Computed values

## amorphous In-Ga-Zn oxide (In:Ga:Zn = 1:3:6), Ga atom (neighbours O at 1.80, 1.80 and 1.80 Å; H at 1.68 Å; nearest metal Ga at 3.03 Å; 1.68 Å from the defect) at an O vacancy holding one H (charge +1; as H on metal; the missing O was bonded to 2 Ga and 1 Zn; nearest metals Ga at 1.8 Å, Ga at 1.8 Å, Zn at 2.6 Å, Zn at 3.2 Å and Ga at 3.4 Å)
HSE06 ΔSCF on r2SCAN geometries results
remark: not checked against measurements; a learned potential made the glass; without the cell's charged background, about 0.2 eV higher per unit of positive charge
Ga 2p BE shift vs. mean Ga BE of the defect-free film: 0.16 eV

## 3C-gallium monophosphide, Zn_Ga-Vac_P pair, charge 0, atom: Ga with 3 P at 2.39 to 2.47 Å and 1 Ga at 3.07 Å, 2.0 Å from the defect
PBEsol ΔSCF on r2SCAN geometries results
remark: such values missed their lab check, which had only other elements; one k-point can split like atoms by about 0.3 eV
EB(Ga 2p) − EB(Ga 2p, perfect crystal): -0.17 eV

## amorphous Ga-Zn-O with Ga:Zn = 1:5, Ga atom (with a share of the trapped electrons; neighbours O at 1.91, 1.93 and 1.94 Å; nearest metal Zn at 2.54 Å; 1.44 Å from the defect) at an O vacancy with one H 2.1 Å away (charge -1; as H on metal; the missing O was bonded to 1 Ga and 2 Zn; the metals nearest to the vacant site are Ga at 1.4 Å, Zn at 1.7 Å, Zn at 1.7 Å, Zn at 2.9 Å and Ga at 3.2 Å)
LAK ΔSCF on r2SCAN geometries results
remark: not checked against measurements; a learned potential made the glass; metals trap two of the electrons, and in HSE06 such forms are almost never as stable as charge +1; without the cell's charged background, about 0.2 eV higher per unit of positive charge
Ga 2p BE shift vs. mean Ga BE of the defect-free film: -0.33 eV

## amorphous Ga-Zn-O with Ga:Zn = 2:1, Ga atom (neighbours O at 1.90, 1.91, 1.94, 1.94 and 1.94 Å; nearest metal Ga at 2.88 Å; 2.41 Å from the defect) at interstitial H (charge +1; as a hydroxyl; nearest metals Zn at 2.3 Å, Ga at 2.4 Å, Ga at 2.9 Å, Zn at 3.0 Å and Ga at 3.1 Å)
HSE06 ΔSCF on r2SCAN geometries results
remark: not checked against measurements; a learned potential made the glass; includes a lasting rearrangement of the glass; without the cell's charged background, about 0.2 eV higher per unit of positive charge
Ga 2p BE shift vs. mean Ga BE of the defect-free film: 0.11 eV

## amorphous Ga-Zn-O with Ga:Zn = 5:1, Ga atom (with a share of the trapped electrons; neighbours O at 1.86, 1.89 and 1.90 Å; nearest metal Ga at 2.35 Å; 1.77 Å from the defect) at an O vacancy holding one H (charge -1; as H on metal; the missing O was bonded to 3 Ga; nearest metals Ga at 1.8 Å, Ga at 1.8 Å, Ga at 1.9 Å, Zn at 3.6 Å and Ga at 3.6 Å)
HSE06 ΔSCF on r2SCAN geometries results
remark: not checked against measurements; a learned potential made the glass; metals trap two of the electrons; without the cell's charged background, about 0.2 eV higher per unit of positive charge
Ga 2p BE shift vs. mean Ga BE of the defect-free film: -0.96 eV

## zinc-blende GaAs (F-43m), Te on As's site next to a vacancy of Ga, charge -2, atom: Ga with 3 As at 2.44 to 2.45 Å and 1 Te at 2.63 Å, 2.6 Å from the defect
r2SCAN ΔSCF results
remark: such values missed their lab check, which had only other elements; one k-point can split like atoms by about 0.3 eV
EB(Ga 2p) − EB(Ga 2p, perfect crystal): -0.31 eV
initial-state component of the gallium 2p XPS chemical shift, referenced to the defect-free host: -0.29 eV
final-state contribution to the Ga 2p core-level shift relative to the perfect crystal: -0.02 eV

## amorphous Ga2O3, Ga atom (neighbours O at 1.93, 1.96, 1.96, 2.01 and 2.23 Å; H at 1.64 Å; nearest metal Ga at 2.90 Å; 1.64 Å from the defect) at interstitial H (charge -1; as H on metal; nearest metals Ga at 1.6 Å, Ga at 2.0 Å, Ga at 2.7 Å, Ga at 2.9 Å and Ga at 2.9 Å)
LAK ΔSCF on r2SCAN geometries results
remark: not checked against measurements; a learned potential made the glass; usually not the lowest form at this charge; without the cell's charged background, about 0.2 eV higher per unit of positive charge
Ga 2p BE shift vs. mean Ga BE of the defect-free film: -0.55 eV

## amorphous In-Ga-O with In:Ga = 2:1, Ga atom (neighbours O at 1.80, 1.86, 1.88 and 1.89 Å; nearest metal In at 2.98 Å; 2.52 Å from the defect) at an O vacancy (charge +2; the missing O was bonded to 3 Ga; nearest metals Ga at 2.2 Å, Ga at 2.5 Å, Ga at 2.6 Å, Ga at 2.8 Å and Ga at 3.1 Å)
LAK ΔSCF on r2SCAN geometries results
remark: not checked against measurements; a learned potential made the glass; the structure isn't a minimum in HSE06; without the cell's charged background, about 0.2 eV higher per unit of positive charge
Ga 2p BE shift vs. mean Ga BE of the defect-free film: 0.51 eV

## amorphous In-Ga oxide (In:Ga = 1:1), metal with a share of the trapped electrons at interstitial H (charge -1; with two electrons trapped on metals)
HSE06 ΔSCF on r2SCAN geometries results
remark: not checked against measurements; a learned potential made the glass; without the cell's charged background, about 0.2 eV higher per unit of positive charge; some sites may ionize in a larger cell; most sites include a lasting rearrangement of the glass; most sites are probably less stable than at charge +1
Ga 2p BE shift vs. the defect-free film's Ga mean (average of 11 Ga sites): -0.65 eV
minimum Ga 2p core-level binding-energy shift over 11 Ga sites (relative to the Ga mean in the defect-free film): -1.32 eV
Ga 2p chemical shift with respect to the average Ga 2p binding energy in the defect-free film, highest of 11 sites where that atom is gallium: -0.19 eV

## amorphous Ga-Zn-O with Ga:Zn = 1:1, Ga atom (neighbours O at 1.81, 1.89 and 1.90 Å; H at 1.62 Å; nearest metal Zn at 3.05 Å; 1.62 Å from the defect) at an O vacancy holding one H (charge +1; as H on metal; the missing O was bonded to 2 Ga and 1 Zn; nearest metals Ga at 1.8 Å, Zn at 2.1 Å, Ga at 2.8 Å, Zn at 2.9 Å and Ga at 3.2 Å)
r2SCAN ΔSCF results
remark: not checked against measurements; a learned potential made the glass; without the cell's charged background, about 0.2 eV higher per unit of positive charge
Ga 2p BE shift vs. mean Ga BE of the defect-free film: 0.37 eV

## In-Ga-Zn oxide (amorphous, 3:2:1 metal atomic ratio), Ga atom (with a share of the trapped electrons; neighbours O at 1.89, 1.90 and 1.93 Å; nearest metal Zn at 2.53 Å; 1.65 Å from the defect) at an O vacancy (charge 0; the missing O was bonded to 1 In, 1 Ga and 1 Zn; nearest metals Zn at 1.5 Å, Ga at 1.7 Å, In at 2.5 Å, In at 3.1 Å and Ga at 3.4 Å)
r2SCAN ΔSCF results
remark: not checked against measurements; a learned potential made the glass
Ga 2p BE shift vs. mean Ga BE of the defect-free film: -0.50 eV

## amorphous In-Ga-O with In:Ga = 1:5, Ga atom (neighbours O at 1.84, 1.87 and 1.87 Å; H at 1.62 Å; nearest metal Ga at 2.78 Å; 1.62 Å from the defect) at an O vacancy holding one H (charge +1; as H on metal; the missing O was bonded to 1 In and 2 Ga; nearest metals Ga at 1.9 Å, Ga at 2.1 Å, In at 2.2 Å, Ga at 3.6 Å and Ga at 3.6 Å)
HSE06 ΔSCF on r2SCAN geometries results
remark: not checked against measurements; a learned potential made the glass; without the cell's charged background, about 0.2 eV higher per unit of positive charge
Ga 2p BE shift vs. mean Ga BE of the defect-free film: 0.06 eV

## In-Ga-Zn oxide (amorphous, 1:3:2 metal atomic ratio), metal with a share of the trapped electrons at interstitial H (charge -1; with two electrons trapped on metals)
r2SCAN ΔSCF results
remark: not checked against measurements; a learned potential made the glass; without the cell's charged background, about 0.2 eV higher per unit of positive charge; some sites include a lasting rearrangement of the glass; most sites are probably less stable than at charge +1
Ga 2p BE shift vs. the defect-free film's Ga mean (average of 20 Ga sites): -0.45 eV
minimum Ga 2p core-level binding-energy shift over 20 Ga sites (relative to the Ga mean in the defect-free film): -0.96 eV
Ga 2p chemical shift with respect to the average Ga 2p binding energy in the defect-free film, highest of 20 sites where that atom is gallium: 0.05 eV
Zn 2p BE shift vs. the defect-free film's Zn mean (average of 6 Zn sites): -0.08 eV
minimum Zn 2p core-level binding-energy shift over 6 Zn sites (relative to the Zn mean in the defect-free film): -0.41 eV
Zn 2p chemical shift with respect to the average Zn 2p binding energy in the defect-free film, highest of 6 sites where that atom is zinc: 0.17 eV

## germanium-I, Ga_Ge-S_Ge pair, at the measured lattice, charge +1, atom: Ga with 3 Ge at 2.42 Å and 1 S at 2.60 Å, part of the defect
HSE06 ΔSCF on r2SCAN geometries results
remark: such values missed their lab check, which had only other elements; one k-point can split like atoms by about 0.3 eV
Ga 2p XPS chemical shift vs. Ga on the Ge site (q = -1): 1.07 eV

## In-Ga-Zn oxide (amorphous, 2:3:1 metal atomic ratio), Ga atom (neighbours O at 1.81, 1.84, 1.87 and 1.89 Å; nearest metal Ga at 2.92 Å; 2.33 Å from the defect) at an O vacancy (charge +2; the missing O was bonded to 1 In, 2 Ga and 1 Zn; nearest metals Zn at 2.2 Å, Ga at 2.3 Å, Ga at 2.3 Å, In at 2.5 Å and Ga at 3.3 Å)
LAK ΔSCF on r2SCAN geometries results
remark: not checked against measurements; a learned potential made the glass; includes a lasting rearrangement of the glass; without the cell's charged background, about 0.2 eV higher per unit of positive charge
Ga 2p BE shift vs. mean Ga BE of the defect-free film: 0.82 eV

## 4H-SiC (P63mc), Cl on C's site next to Ga on Si's site, 4H polytype, charge +2, on the C site with 4 Si at 1.89 Å and the Si site with 4 C at 1.89 to 1.90 Å, atom: Ga with 3 C at 1.93 Å and 1 Cl at 2.37 Å, part of the defect
PBEsol ΔSCF on r2SCAN geometries results
remark: such values missed their lab check, which had only other elements
Ga 2p XPS chemical shift vs. Ga on the Si site (q = -1): 1.97 eV

## In-Ga-Zn oxide (amorphous, 1:4:1 metal atomic ratio), Ga atom (with a share of the trapped electrons; neighbours O at 1.91, 1.93, 1.93 and 2.32 Å; nearest metal Ga at 2.59 Å; 1.78 Å from the defect) at an O vacancy (charge 0; the missing O was bonded to 3 Ga and 1 Zn; nearest metals Ga at 1.4 Å, Ga at 1.8 Å, Ga at 2.4 Å, Zn at 2.5 Å and Ga at 3.7 Å)
r2SCAN ΔSCF results
remark: not checked against measurements; a learned potential made the glass
Ga 2p BE shift vs. mean Ga BE of the defect-free film: -0.76 eV

## Al₂O₃-on-GaN heterostructure with (0001) substrate orientation, Ga atom (bonded to 2 O at 1.87 to 2.07 Å and 2 N at 1.96 to 1.97 Å; 2.6 Å from the defect's centre; 0.5 Å into the GaN from the interface at the Ga face (0001) of GaN) at an N vacancy with added 2 F (charge +1; 1.1 Å into the GaN from the interface at the Ga face (0001) of GaN) in a stack
r2SCAN ΔSCF on HSE06 geometries results
remark: atoms' shifts narrowly missed their lab check; one small model of the interface; the glass has partly ordered; includes a wider rearrangement of the stack
Ga 2p core-level shift (CLS) referenced to the same atom in the defect-free cell: 0.74 eV

## HfO₂-on-GaN heterostructure with (0001) substrate orientation, Ga atom (bonded to 3 N at 1.87 to 1.88 Å; 0.0 Å from the defect's centre; 1.2 Å into the GaN from the interface at the Ga face (0001) of GaN) at a Ga dangling bond (backed by three N) (charge +1; 1.2 Å into the GaN from the interface at the Ga face (0001) of GaN) in a stack
HSE06 ΔSCF results
remark: atoms' shifts narrowly missed their lab check; one small model of the interface
Ga 2p core-level shift (CLS) referenced to the same atom in the defect-free cell: 1.59 eV

## In-Ga-Zn oxide (amorphous, 3:1:1 metal atomic ratio), Ga atom (with a share of the trapped electrons; neighbours O at 1.86, 1.93 and 1.93 Å; nearest metal Ga at 2.45 Å; 2.62 Å from the defect) at interstitial H (charge -1; as a hydroxyl; nearest metals Zn at 2.5 Å, In at 2.6 Å, In at 2.6 Å, Ga at 2.6 Å and In at 2.9 Å)
HSE06 ΔSCF on r2SCAN geometries results
remark: not checked against measurements; a learned potential made the glass; metals trap two of the electrons, and in HSE06 such forms are almost never as stable as charge +1; includes a lasting rearrangement of the glass; without the cell's charged background, about 0.2 eV higher per unit of positive charge
Ga 2p BE shift vs. mean Ga BE of the defect-free film: -0.55 eV

## amorphous Ga-Zn-O with Ga:Zn = 1:2, Ga atom (neighbours O at 1.82, 1.82 and 1.91 Å; H at 1.58 Å; nearest metal Zn at 2.59 Å; 1.58 Å from the defect) at an O vacancy holding one H (charge -1; as H on metal; the missing O was bonded to 1 Ga and 3 Zn; nearest metals Zn at 1.7 Å, Ga at 1.9 Å, Zn at 1.9 Å, Zn at 2.0 Å and Zn at 3.5 Å)
HSE06 ΔSCF on r2SCAN geometries results
remark: not checked against measurements; a learned potential made the glass; it may ionize in a larger cell; metals trap two of the electrons, and in HSE06 such forms are almost never as stable as charge +1; without the cell's charged background, about 0.2 eV higher per unit of positive charge
Ga 2p BE shift vs. mean Ga BE of the defect-free film: -0.67 eV

## SiO₂-on-GaN heterostructure with (11̄00) substrate orientation, Ga atom (bonded to 3 N at 2.00 to 2.01 Å; 0.0 Å from the defect's centre; 0.7 Å into the GaN from the interface) at a Ga dangling bond (backed by three N) (charge 0; spin moment 1 μB; 0.7 Å into the GaN from the interface) in a stack
HSE06 ΔSCF results
remark: atoms' shifts narrowly missed their lab check; one small model of the interface; the mean of any spin-split line
ΔBE(Ga 2p) vs. the interior average of defect-free GaN: -0.20 eV

## amorphous In-Ga-O with In:Ga = 1:2, Ga atom (neighbours O at 1.83, 1.88 and 1.91 Å; H at 1.52 Å; nearest metal Ga at 3.09 Å; 1.52 Å from the defect) at interstitial H (charge -1; as H on metal; nearest metals Ga at 1.5 Å, Ga at 2.8 Å, Ga at 3.0 Å, Ga at 3.3 Å and In at 3.4 Å)
LAK ΔSCF on r2SCAN geometries results
remark: not checked against measurements; a learned potential made the glass; usually not the lowest form at this charge; without the cell's charged background, about 0.2 eV higher per unit of positive charge
Ga 2p BE shift vs. mean Ga BE of the defect-free film: -0.39 eV

## fully strained Al₀.₂₅Ga₀.₇₅N epilayer on GaN(0001), Ga atom (bonded to 3 N at 1.86 to 1.87 Å; 2.4 Å from the defect's centre; 6.0 Å into the GaN from the interface at the Ga face (0001) of GaN) at an N vacancy (charge +3; 6.2 Å into the GaN from the interface at the N face (000-1) of GaN) in a stack
PBEsol ΔSCF on HSE06 geometries results
remark: atoms' shifts narrowly missed their lab check; one small model of the interface; the alloy is an ordered stand-in; a final state kept from drawing electrons into an empty level
Ga 2p core-level shift (CLS) referenced to the same atom in the defect-free cell: 1.70 eV
Ga 2p core-level shift in the initial-state approximation, with respect to the same atom in the absence of the defect: 1.93 eV
final-state contribution to the Ga 2p core-level shift relative to the same atom without the defect: -0.23 eV